{"formula": "bare Al(111) surface", "case": "Ta atom (bonded to 5 Cl, and to 4 Al of the surface) of intact adsorbed TaCl5, coverage 0.91 per nm²", "xc": "r2SCAN+rVV10", "shortest Ta-Cl bond distance [Å]": 2.37, "maximum Ta–Cl bond length [Å]": 2.50, "minimum adsorbate–substrate bond length d(Ta–Al) [Å]": 2.74, "maximum Ta–Al bond distance to the substrate [Å]": 3.13, "height h above the top non-H atom of the adsorbate-free slab [Å]": 2.4}